| compound | symmetry | system | method | remark | result |
|---|---|---|---|---|---|
| Ba2Hf3O8 | C2/m | at 600 K | r²SCAN | - | median free path (heat carriers) 26 nm; median speed (heat carriers) 2.3 km/s; median lifetime (heat carriers) 9.2 ps |
| Ba4FeTi2O10 | No. 64 | at T = 300 K | r2SCAN+U | - | frequency below which heat is carried (50%) 52 cm-1; frequency below which heat is carried (90%) 332 cm-1 |
| Sr2ScAlS5 | No. 36 | - | r²SCAN | - | electronic permittivity 5.09; ionic permittivity 7.96; refractive index 2.26; birefringence 0.094; reflectance below the gap 0.149; electronic polarisability 28.4 Å³ per formula unit |
| SrAg2SnSe2S2 | No. 5 | - | r2SCAN+rVV10 | - | highest phonon frequency 363 cm-1; highest longitudinal phonon frequency at gamma 363 cm-1; mean phonon frequency 136 cm-1; Debye temperature of the mean phonon frequency 260 K; widest phonon gap 68 cm-1; zero point energy 25.2 meV/atom |
| praseodymium metaphosphate (PrP3O9) | No. 20 | - | r²SCAN | - | nearest neighbours (P–O) 1.48 Å; nearest neighbours (Pr–O) 2.41 Å |
| LaTeCl | No. 129 | holes in the valence band | r2SCAN + spin-orbit coupling | The undoped crystal's own electrons and holes change the coefficient by 10 μV/K or more up to 10¹⁹ per cm³ at 900 K, and the second set's often at heavier doping and lower temperature too. Those values hang on the gap, and on giving electrons and holes the same relaxation time. r2SCAN usually makes a gap too narrow. HSE06 gives these bands a gap of 0.89 eV | Seebeck coefficient at 900 K (doping 1e+18 per cm³) 141 μV/K; Seebeck coefficient at 900 K (doping 1e+19 per cm³) 432 μV/K; Seebeck coefficient at 900 K (doping 1e+20 per cm³) 257 μV/K; Seebeck coefficient at 900 K (doping 1e+21 per cm³) 97 μV/K |
| Ba2Sc2(B2O5)(BO3)2 | No. 15 | holes in the valence band | r2SCAN + spin-orbit coupling | - | Seebeck coefficient at 300 K (doping 1e+18 per cm³) 682 μV/K; Seebeck coefficient at 300 K (doping 1e+19 per cm³) 484 μV/K; Seebeck coefficient at 300 K (doping 1e+20 per cm³) 287 μV/K; Seebeck coefficient at 300 K (doping 1e+21 per cm³) 101 μV/K |
| Ca3Ge2P4 | No. 14 | - | r2SCAN + spin-orbit coupling | The undoped crystal's own electrons and holes change the coefficient by 10 μV/K or more up to 10¹⁸ per cm³ at 900 K, and the second set's often at heavier doping and lower temperature too. Those values hang on the gap, and on giving electrons and holes the same relaxation time. r2SCAN usually makes a gap too narrow. HSE06 gives these bands a gap of 1.37 eV | undoped Seebeck coefficient (best conducting, 600 K) -353 μV/K; undoped Seebeck coefficient (best conducting, 900 K) -345 μV/K; undoped Seebeck coefficient (second, 600 K) -265 μV/K; undoped Seebeck coefficient (second, 900 K) -156 μV/K; undoped Seebeck coefficient (third, 600 K) 442 μV/K; undoped Seebeck coefficient (third, 900 K) 211 μV/K |
| indium orthotantalate (InTaO4) | No. 109 | - | r²SCAN | - | electron Frohlich coupling 2.36; electron polaron binding 179 meV; electron polaron mass 1.3 m_e; hole Frohlich coupling 3.77; hole polaron binding 292 meV; hole polaron mass 5.1 m_e |
| BGGS (BaGa2GeS6) | No. 1 | at T = 300 K | r²SCAN | - | frequency below which heat is carried (50%) 33 cm-1; frequency below which heat is carried (90%) 147 cm-1 |
| Tb3SbO7 | No. 63 | - | r²SCAN | - | strongest infrared line 270 cm-1; strongest infrared line's intensity 1434 km/mol; total infrared intensity 8767 km/mol; highest polar longitudinal frequency 757 cm-1 |
| Ba3ZnGe2O8 | P-3m1 | - | r²SCAN | has imaginary modes; without LO-TO splitting | top optical phonon 820 cm-1 |
| Tb4N2Se3 | No. 12 | - | r²SCAN | - | strongest infrared line 574 cm-1; strongest infrared line's intensity 3391 km/mol; total infrared intensity 7845 km/mol; highest polar longitudinal frequency 683 cm-1 |
| zirconium orthogermanate (ZrGeO4) | No. 88 | n-type carriers | r2SCAN + spin-orbit coupling | - | Seebeck coefficient at 600 K (doping 1e+18 per cm³) -742 μV/K; Seebeck coefficient at 600 K (doping 1e+19 per cm³) -543 μV/K; Seebeck coefficient at 600 K (doping 1e+20 per cm³) -346 μV/K; Seebeck coefficient at 600 K (doping 1e+21 per cm³) -155 μV/K |
| SrB2Se6 | No. 36 | - | r2SCAN+rVV10 | - | spontaneous polarisation 8.2 μC/cm²; switching barrier upper bound 4.7 meV/atom; polar well depth upper bound 4.7 meV/atom; ideal switching field upper bound 6.0 MV/cm; non-polar reference's energy above the crystal 4.7 meV/atom |
| BaGeB2S6 | No. 1 | at T = 600 K | r²SCAN | - | cubic forces at classical thermal displacements percent of harmonic 20; four phonon percent of heat carrying phonons scattering 11; tunnelling percent of conductivity 10 |
| indium metaphosphate (InP3O9) | No. 9 | holes in the valence band | HSE06 + spin-orbit coupling | The holes are so heavy that they may hop rather than move in bands, which the calculation assumes | Seebeck coefficient at 300 K (doping 1e+18 per cm³) 718 μV/K; Seebeck coefficient at 300 K (doping 1e+19 per cm³) 520 μV/K; Seebeck coefficient at 300 K (doping 1e+20 per cm³) 323 μV/K; Seebeck coefficient at 300 K (doping 1e+21 per cm³) 137 μV/K |
| 2H-SiC | P63mc | - | r²SCAN | - | largest shear thickness coupling k2 0.1 %; largest clamped film e31f 0.16 C/m²; largest harvesting figure 0.3 GPa |
| DyTiO3Cl | No. 12 | n-type carriers | HSE | The electrons are so heavy that they may hop rather than move in bands, which the calculation assumes | Seebeck coefficient at 600 K (doping 1e+18 per cm³) -773 μV/K; Seebeck coefficient at 600 K (doping 1e+19 per cm³) -574 μV/K; Seebeck coefficient at 600 K (doping 1e+20 per cm³) -376 μV/K; Seebeck coefficient at 600 K (doping 1e+21 per cm³) -175 μV/K |
| In7AlP8 | No. 216 | n-type carriers | HSE06 + spin-orbit coupling | - | highest power factor over relaxation time (300 K) 1.3 ×10¹⁰ W/(m K² s); highest power factor over relaxation time (600 K) 5.8 ×10¹⁰ W/(m K² s); highest power factor over relaxation time (900 K) 21 ×10¹⁰ W/(m K² s) |
| CsCeCuS3 | Cmcm | at 600 K | r2SCAN+rVV10 | - | frequency below which heat is carried (50%) 48 cm-1; frequency below which heat is carried (90%) 137 cm-1 |
| BaIrP | P213 | - | r²SCAN | - | superconducting temperature at other mu star (0.10) 0.00 K; superconducting temperature at other mu star (0.16) 0.00 K |
| ErBi2O4Br | No. 123 | - | r²SCAN | - | electronic permittivity 5.34; ionic permittivity 17.7; refractive index 2.31; birefringence 0.154; reflectance below the gap 0.157; electronic polarisability 19.4 Å³ per formula unit |
| SrSbF5 | Pbcm | electrons | r2SCAN + spin-orbit coupling | - | highest power factor over relaxation time (with a coefficient of at least 100 microvolt per K, 300 K) 8.3 ×10¹⁰ W/(m K² s) |